{"formula": "LiCa₄GaAs₄", "sg": "Cm", "case": "(0 1 0) slab, t_film = 8.5 Å", "xc": "PBE+D3(BJ)", "ionization energy [eV]": 3.81}
{"formula": "Ga₂AlP₃", "sg": "P3m1", "case": "(112̄0) slab, t_film = 3.9 Å", "xc": "PBE+D3", "ionization energy [eV]": 5.63}
{"formula": "MgCdSTe", "sg": "R3m", "case": "(11-20) surface, 4.3 Å film", "xc": "RPBE+D3", "ionization energy [eV]": 5.91}
{"formula": "PtS2", "sg": "P-3m1", "case": "sheet, 3 layers", "xc": "HSE03", "ionization energy [eV]": 5.76}